Computed values

realgar (As4S4) (space group P21/c), temperature: 600, bands: hse06, doping: 21; Boltzmann transport at a constant relaxation time (r2SCAN's bands fitted to HSE06's, with spin-orbit coupling); thermopower at 600 K for hole doping of 10²¹ cm⁻³ within the constant scattering time approximation 65 uV/K; conductivity effective mass m*_c at 600 K for a hole concentration of 10²¹ cm⁻³ 2.51 m₀; p-type Fermi surface complexity factor N_v*K* (10²¹ cm⁻³, 600 K) 0.3; maximum p-type power factor at 600 K (τ = 10 fs) 10.5 μW/(cm K²); doping-optimized p-type power factor along the most favorable axis at 600 K for a 10 fs scattering time 12.5 μW/(cm K²); p-type PF_best/PF_worst at 600 K and the optimal doping for the best axis 1.6
tetragonal Li3Ti5Co3Ni2Ge5 (space group I-4m2), temperature: 600, bands: hse06, doping: 21; Boltzmann transport at a constant relaxation time (r2SCAN's bands fitted to HSE06's, with spin-orbit coupling); thermopower at 600 K for hole doping of 10²¹ cm⁻³ within the constant scattering time approximation 234 uV/K; conductivity effective mass m*_c at 600 K for a hole concentration of 10²¹ cm⁻³ 2.79 m₀; p-type Fermi surface complexity factor N_v*K* (10²¹ cm⁻³, 600 K) 3.5; maximum p-type power factor at 600 K (τ = 10 fs) 55.3 μW/(cm K²); doping-optimized p-type power factor along the most favorable axis at 600 K for a 10 fs scattering time 70.4 μW/(cm K²); p-type PF_best/PF_worst at 600 K and the optimal doping for the best axis 2.8
BaSr2PbTe4 (space group Pmmm), temperature: 600, bands: hse06, doping: 21; Boltzmann transport at a constant relaxation time (r2SCAN's bands fitted to HSE06's, with spin-orbit coupling); thermopower at 600 K for hole doping of 10²¹ cm⁻³ within the constant scattering time approximation 132 uV/K; conductivity effective mass m*_c at 600 K for a hole concentration of 10²¹ cm⁻³ 0.92 m₀; p-type Fermi surface complexity factor N_v*K* (10²¹ cm⁻³, 600 K) 4.6; maximum p-type power factor at 600 K (τ = 10 fs) 59.0 μW/(cm K²); doping-optimized p-type power factor along the most favorable axis at 600 K for a 10 fs scattering time 111.9 μW/(cm K²); p-type PF_best/PF_worst at 600 K and the optimal doping for the best axis 3.8
marcasite-type RuTe2 (space group Pnnm), temperature: 600, bands: hse06, doping: 21; Boltzmann transport at a constant relaxation time (r2SCAN's bands fitted to HSE06's, with spin-orbit coupling); thermopower at 600 K for hole doping of 10²¹ cm⁻³ within the constant scattering time approximation 53 uV/K; conductivity effective mass m*_c at 600 K for a hole concentration of 10²¹ cm⁻³ 0.80 m₀; p-type Fermi surface complexity factor N_v*K* (10²¹ cm⁻³, 600 K) 1.2; maximum p-type power factor at 600 K (τ = 10 fs) 12.7 μW/(cm K²); doping-optimized p-type power factor along the most favorable axis at 600 K for a 10 fs scattering time 15.2 μW/(cm K²); p-type PF_best/PF_worst at 600 K and the optimal doping for the best axis 1.6
cubic AgCu3O2 (space group I4_132), temperature: 600, bands: hse06, doping: 21; Boltzmann transport at a constant relaxation time (r2SCAN's bands fitted to HSE06's, with spin-orbit coupling); thermopower at 600 K for hole doping of 10²¹ cm⁻³ within the constant scattering time approximation 152 uV/K; conductivity effective mass m*_c at 600 K for a hole concentration of 10²¹ cm⁻³ 3.02 m₀; p-type Fermi surface complexity factor N_v*K* (10²¹ cm⁻³, 600 K) 1.1; maximum p-type power factor at 600 K (τ = 10 fs) 21.7 μW/(cm K²); doping-optimized p-type power factor along the most favorable axis at 600 K for a 10 fs scattering time 21.7 μW/(cm K²); p-type PF_best/PF_worst at 600 K and the optimal doping for the best axis 1.0
orthorhombic Ba3SnTe4 (space group Pmm2), temperature: 600, bands: hse06, doping: 21; Boltzmann transport at a constant relaxation time (r2SCAN's bands fitted to HSE06's, with spin-orbit coupling); thermopower at 600 K for hole doping of 10²¹ cm⁻³ within the constant scattering time approximation 112 uV/K; conductivity effective mass m*_c at 600 K for a hole concentration of 10²¹ cm⁻³ 1.86 m₀; p-type Fermi surface complexity factor N_v*K* (10²¹ cm⁻³, 600 K) 1.2; maximum p-type power factor at 600 K (τ = 10 fs) 23.7 μW/(cm K²); doping-optimized p-type power factor along the most favorable axis at 600 K for a 10 fs scattering time 33.1 μW/(cm K²); p-type PF_best/PF_worst at 600 K and the optimal doping for the best axis 2.8
hexagonal SrNiO3, temperature: 600, bands: hse06, doping: 21; Boltzmann transport at a constant relaxation time (r2SCAN's bands fitted to HSE06's, with spin-orbit coupling); thermopower at 600 K for hole doping of 10²¹ cm⁻³ within the constant scattering time approximation 238 uV/K; conductivity effective mass m*_c at 600 K for a hole concentration of 10²¹ cm⁻³ 3.13 m₀; p-type Fermi surface complexity factor N_v*K* (10²¹ cm⁻³, 600 K) 3.1; maximum p-type power factor at 600 K (τ = 10 fs) 50.9 μW/(cm K²); doping-optimized p-type power factor along the most favorable axis at 600 K for a 10 fs scattering time 66.5 μW/(cm K²); p-type PF_best/PF_worst at 600 K and the optimal doping for the best axis 3.4
monoclinic TiS3 (space group P2_1/m), temperature: 600, bands: hse06, doping: 21; Boltzmann transport at a constant relaxation time (r2SCAN's bands fitted to HSE06's, with spin-orbit coupling); thermopower at 600 K for hole doping of 10²¹ cm⁻³ within the constant scattering time approximation 87 uV/K; conductivity effective mass m*_c at 600 K for a hole concentration of 10²¹ cm⁻³ 0.99 m₀; p-type Fermi surface complexity factor N_v*K* (10²¹ cm⁻³, 600 K) 1.9; maximum p-type power factor at 600 K (τ = 10 fs) 17.4 μW/(cm K²); doping-optimized p-type power factor along the most favorable axis at 600 K for a 10 fs scattering time 70.3 μW/(cm K²); p-type PF_best/PF_worst at 600 K and the optimal doping for the best axis 52.9
orthorhombic CoGeTe (space group Pbca), temperature: 600, bands: hse06, doping: 21; Boltzmann transport at a constant relaxation time (r2SCAN's bands fitted to HSE06's, with spin-orbit coupling); thermopower at 600 K for hole doping of 10²¹ cm⁻³ within the constant scattering time approximation 74 uV/K; conductivity effective mass m*_c at 600 K for a hole concentration of 10²¹ cm⁻³ 0.95 m₀; p-type Fermi surface complexity factor N_v*K* (10²¹ cm⁻³, 600 K) 1.5; maximum p-type power factor at 600 K (τ = 10 fs) 19.9 μW/(cm K²); doping-optimized p-type power factor along the most favorable axis at 600 K for a 10 fs scattering time 25.5 μW/(cm K²); p-type PF_best/PF_worst at 600 K and the optimal doping for the best axis 1.5
tetragonal LiCuO (space group I4/mmm), temperature: 600, bands: hse06, doping: 21; Boltzmann transport at a constant relaxation time (r2SCAN's bands fitted to HSE06's, with spin-orbit coupling); thermopower at 600 K for hole doping of 10²¹ cm⁻³ within the constant scattering time approximation 113 uV/K; conductivity effective mass m*_c at 600 K for a hole concentration of 10²¹ cm⁻³ 3.03 m₀; p-type Fermi surface complexity factor N_v*K* (10²¹ cm⁻³, 600 K) 0.6; maximum p-type power factor at 600 K (τ = 10 fs) 13.2 μW/(cm K²); doping-optimized p-type power factor along the most favorable axis at 600 K for a 10 fs scattering time 19.6 μW/(cm K²); p-type PF_best/PF_worst at 600 K and the optimal doping for the best axis 2.3
Li3N (space group Fm-3m), temperature: 600, bands: hse06, doping: 21; Boltzmann transport at a constant relaxation time (r2SCAN's bands fitted to HSE06's, with spin-orbit coupling); thermopower at 600 K for hole doping of 10²¹ cm⁻³ within the constant scattering time approximation 183 uV/K; conductivity effective mass m*_c at 600 K for a hole concentration of 10²¹ cm⁻³ 1.06 m₀; p-type Fermi surface complexity factor N_v*K* (10²¹ cm⁻³, 600 K) 7.7; maximum p-type power factor at 600 K (τ = 10 fs) 89.4 μW/(cm K²); doping-optimized p-type power factor along the most favorable axis at 600 K for a 10 fs scattering time 89.4 μW/(cm K²); p-type PF_best/PF_worst at 600 K and the optimal doping for the best axis 1.0
delafossite CuAlO2 (space group R-3m), temperature: 600, bands: hse06, doping: 21; Boltzmann transport at a constant relaxation time (r2SCAN's bands fitted to HSE06's, with spin-orbit coupling); thermopower at 600 K for hole doping of 10²¹ cm⁻³ within the constant scattering time approximation 267 uV/K; conductivity effective mass m*_c at 600 K for a hole concentration of 10²¹ cm⁻³ 2.12 m₀; p-type Fermi surface complexity factor N_v*K* (10²¹ cm⁻³, 600 K) 7.9; maximum p-type power factor at 600 K (τ = 10 fs) 94.8 μW/(cm K²); doping-optimized p-type power factor along the most favorable axis at 600 K for a 10 fs scattering time 130.3 μW/(cm K²); p-type PF_best/PF_worst at 600 K and the optimal doping for the best axis 5.3
rhombohedral BaSrO2 (space group R-3m), temperature: 600, bands: hse06, doping: 21; Boltzmann transport at a constant relaxation time (r2SCAN's bands fitted to HSE06's, with spin-orbit coupling); thermopower at 600 K for hole doping of 10²¹ cm⁻³ within the constant scattering time approximation 287 uV/K; conductivity effective mass m*_c at 600 K for a hole concentration of 10²¹ cm⁻³ 2.43 m₀; p-type Fermi surface complexity factor N_v*K* (10²¹ cm⁻³, 600 K) 8.3; maximum p-type power factor at 600 K (τ = 10 fs) 95.9 μW/(cm K²); doping-optimized p-type power factor along the most favorable axis at 600 K for a 10 fs scattering time 98.3 μW/(cm K²); p-type PF_best/PF_worst at 600 K and the optimal doping for the best axis 1.1
rhombohedral Ti3Nb3SbTe13 (space group R3m), temperature: 600, bands: hse06, doping: 21; Boltzmann transport at a constant relaxation time (r2SCAN's bands fitted to HSE06's, with spin-orbit coupling); thermopower at 600 K for hole doping of 10²¹ cm⁻³ within the constant scattering time approximation 162 uV/K; conductivity effective mass m*_c at 600 K for a hole concentration of 10²¹ cm⁻³ 4.91 m₀; p-type Fermi surface complexity factor N_v*K* (10²¹ cm⁻³, 600 K) 0.6; maximum p-type power factor at 600 K (τ = 10 fs) 15.4 μW/(cm K²); doping-optimized p-type power factor along the most favorable axis at 600 K for a 10 fs scattering time 16.1 μW/(cm K²); p-type PF_best/PF_worst at 600 K and the optimal doping for the best axis 1.1